Calculated properties

At the mBJ level, AsO$_{8}$PSc$_{2}$ (I$\bar{4}$m2) shows an electron band mass of 0.91 m0.